Compound, Space group, Case, Theory, Remark, Combined contribution of all aluminum atoms to the net spin magnetisation [electrons], Combined contribution of all chlorine atoms to the net spin magnetisation [electrons], Combined contribution of all magnesium atoms to the net spin magnetisation [electrons], Combined contribution of all oxygen atoms to the net spin magnetisation [electrons]
alpha-Al2O3, R-3c, "Cl on O's site next to Mg on Al's site, charge +1, spin 1/2, about C1 symmetry", DD-PBE0 on HSE06 geometries, this charge is never the stable one, -0.02, 0.01, 0.00, 1.02